Simulation summary

Ni2Pd3Pt2 [C2/m] by r2SCAN meta-GGA → mean Bader basin volume (Ni) 10.5 Å³, mean Bader basin volume (Pd) 14.4 Å³, mean Bader basin volume (Pt) 17.1 Å³
Rh3Zn5 [I4/mmm] by r2SCAN meta-GGA → mean Bader basin volume (Rh) 16.7 Å³, mean Bader basin volume (Zn) 11.4 Å³
nitrate of potash phase IV by r2SCAN meta-GGA → mean Bader basin volume (K) 18.7 Å³, mean Bader basin volume (N) 5.7 Å³, mean Bader basin volume (O) 15.2 Å³
Co₃In₂Ge₂ [C2/m, monoclinic] by r2SCAN meta-GGA → mean Bader basin volume (Co) 12.9 Å³, mean Bader basin volume (In) 19.8 Å³, mean Bader basin volume (Ge) 16.6 Å³
MnFe₂ [Cmcm, orthorhombic] by r2SCAN meta-GGA → mean Bader basin volume (Mn) 12.5 Å³, mean Bader basin volume (Fe) 13.0 Å³
MgRuGe₂ [Cmcm, orthorhombic] by r2SCAN meta-GGA → mean Bader basin volume (Mg) 5.8 Å³, mean Bader basin volume (Ru) 20.3 Å³, mean Bader basin volume (Ge) 18.7 Å³
BiCr₂SbO₈ [Cmmm, orthorhombic] by r2SCAN+U → mean Bader basin volume (Bi) 12.4 Å³, mean Bader basin volume (Cr) 7.9 Å³, mean Bader basin volume (Sb) 8.9 Å³, mean Bader basin volume (O) 12.3 Å³
MnNbTe₂ [Cmce, orthorhombic] by r2SCAN+rVV10 → mean Bader basin volume (Mn) 12.6 Å³, mean Bader basin volume (Nb) 16.4 Å³, mean Bader basin volume (Te) 34.9 Å³